Calculated properties

HSE06 on r2SCAN geometries run on amorphous InGaZnO_x (In/Ga/Zn molar ratio 3/1/1), O atom (bonded to 2 In and 1 Ga at 1.87 to 2.08 Å), defect-free quenched configuration #6 (remark: such values missed their lab check; a learned potential made the glass) finished: ¹⁷O quadrupolar coupling constant C_Q = 3.90 MHz
r2SCAN+rVV10 run on Si0.5Ge0.5(100)-(2×1), with one Cl on each dimer atom, etch step (*Ge)2(*GeCl)SiCl + Cl(g) → (*Ge)(*GeCl)SiCl2 + *Ge• (Cl• breaking the Si-Ge back bond, from the Si side), at a site where one Si atom starts bonded to Cl at 2.04, Ge at 2.38, Ge at 2.39, Ge at 2.46 Å, 1.22 nm² cell (remark: one random arrangement of the alloy; the saddle may be that of another motion; without the halogen atom's spin-orbit coupling) finished: change in zero-point energy from the separated reactants to the transition state = 0.01 eV
rev-vdW-DF2 run on substitutional Pt on the Ta site 0.9 Å below the N-terminated ε-TaN(10-11) surface (remark: this method missed its lab check on pure metals; a host atom moved far off its site) finished: E_f(Pt_Ta) with respect to solid Pt and Ta = 2.19 eV, energy change on moving the impurity to this site from an equivalent site 3.3 Å below the surface = -1.70 eV
rev-vdW-DF2 run on aminated monoclinic HfO2(001), with 3.8 bridging NH2 and 3.8 bridging OH per nm², band of the antisymmetric Hf-O stretch of OH bonded to two Hf (mixed with the antisymmetric Hf-N stretch of NH bonded to three Hf; one mode per cell) at the reacting site after the step N-H* + HfCl4 → N-HfCl3* + HCl, 1.1 nm² cell (remark: not checked against measurements; the product may have lower forms; less sure, as it couples to atoms that were held) finished: per-cell infrared absorption intensity for light polarized normal to the surface = 3.0 km/mol